compound & method & vacuum level shift on adding the 2D layer [eV] \\
\hline
WSe2 monolayer/Zn(10-10) & r2SCAN+rVV10 & -0.0263 \\
SnSe monolayer/Zn(10-10) & r2SCAN+rVV10 & -0.204 \\
GaS monolayer/Zn(10-10) & r2SCAN+rVV10 & -0.0863 \\